Computed values

When the C_O defect in trigonal I6 Li2 O18 Pt1 (space group P3, no. 143) (Wyckoff position 3d (0.53, 0.39, 0.32)) is calculated with r2SCAN with HSE06 band edges, the number of unpaired electrons in the +2 charge state is 0.00, the number of unpaired electrons in the 0 charge state is 0.00, the number of unpaired electrons in the -1 charge state is 1 and the number of unpaired electrons in the -2 charge state is 0.00.
When the V_O defect in triclinic C9H8O4S (space group P-1, no. 2) (2i position, fractional coordinates 0.24, 0.61, 0.89) is calculated with r2SCAN+rVV10 with HSE06 band edges, the number of unpaired electrons in the 0 charge state is 0.00 and the number of unpaired electrons in the -1 charge state is 1.